First-principles data

| Crystal | Symmetry | System | Theory | Result |
|---|---|---|---|---|
| La$_6$Sb$_3$Se$_2$S | #12 | +1.5% [010] uniaxial strain | DFT-r2SCAN | density of states N(E) averaged over approximately E$_F$ ± 0.4 eV 0.463 states/eV per atom; total energy per atom referenced to zero strain 3.146 meV atom⁻¹; uniaxial stress (tension positive) 2.044 GPa |
| Ta$_{10}$MoW | #12 | (001) biaxial strain, ε$_∥$ = +1.5%, ε$_⊥$ = 0 | DFT (LDA) | density of states N(E) averaged over approximately E$_F$ ± 0.4 eV 1.174 states/eV per atom |
| Ru2CuPtO8 | Immm | - | r2SCAN-L | density of states N(E) averaged over approximately E$_F$ ± 0.4 eV 0.639 states/eV per atom |
| YLu$_3$Zr$_2$P$_6$ | #38 | biaxially strained by -1.5% in the (010) plane | DFT-PBEsol | density of states N(E) averaged over approximately E$_F$ ± 0.4 eV 0.261 states/eV per atom; total energy per atom referenced to zero strain 8.685 meV atom⁻¹; ⟨σ$_∥$⟩ (tension positive) -4.975 GPa |
| In6BiPt3 | Cm | - | DFT-PBEsol | density of states N(E) averaged over approximately E$_F$ ± 0.4 eV 0.352 states/eV per atom; highest Gamma-point phonon wavenumber of the calculated cell 206.5 cm-1 |
| VTa4MoC6 | P-3m1 | - | DFT (LDA) | density of states N(E) averaged over approximately E$_F$ ± 0.4 eV 0.439 states/eV per atom |
| Ti2TaNbCu8 | C2/m | +1% biaxial strain in the (010) plane | DFT (LDA) | density of states N(E) averaged over approximately E$_F$ ± 0.4 eV 0.453 states/eV per atom |
| Ag$_3$Pd$_5$Ni$_2$ | #6 | - | DFT-HSE06 | density of states N(E) averaged over approximately E$_F$ ± 0.4 eV 0.368 states/eV per atom; spin polarization P close to the Fermi level -21.30 %; largest atomic spin magnetic moment 1.446 μ_B |
| PbSi$_7$C$_2$Ge$_6$ | #44 | -0.8% [001] uniaxial strain | DFT-PBEsol | density of states N(E) averaged over approximately E$_F$ ± 0.4 eV 0.244 states/eV per atom; total energy per atom referenced to zero strain 0.325 meV atom⁻¹; uniaxial stress (tension positive) -0.698 GPa |
| TiW$_4$ | #2 | - | DFT-HSE06 | density of states N(E) averaged over approximately E$_F$ ± 0.4 eV 0.484 states/eV per atom |
| Nb2S3O | Pm | - | DFT (LDA) | density of states N(E) averaged over approximately E$_F$ ± 0.4 eV 0.514 states/eV per atom |
| Sc3OsRuAu | I4/mmm | - | DFT-HSE06 | density of states N(E) averaged over approximately E$_F$ ± 0.4 eV 0.317 states/eV per atom; arithmetic mean of the Voigt and Reuss shear moduli 76.05 GPa; VRH Young's modulus 194.3 GPa; highest Gamma-point phonon wavenumber of the calculated cell 329.6 cm-1; mixing enthalpy with respect to P4/mmm Sc$_3$Ru$_2$Au and P4/mmm Sc$_3$Os$_2$Au -2.010 meV atom⁻¹; ν$_H$ 0.277 |
| CsCl-type rhodium aluminide | - | - | DFT (LDA) | density of states N(E) averaged over approximately E$_F$ ± 0.4 eV 0.324 states/eV per atom |
| CoAl$_2$ | #225 | - | DFT-HSE06 | density of states N(E) averaged over approximately E$_F$ ± 0.4 eV 0.463 states/eV per atom |
| Mg$_2$ZnY$_2$Mn | #107 | - | AM05 | density of states N(E) averaged over approximately E$_F$ ± 0.4 eV 0.899 states/eV per atom; spin polarization P close to the Fermi level -19.97 %; largest atomic spin magnetic moment 3.577 μ_B |
| BaAu$_2$GaGe | #22 | - | DFT-PBEsol | density of states N(E) averaged over approximately E$_F$ ± 0.4 eV 0.473 states/eV per atom |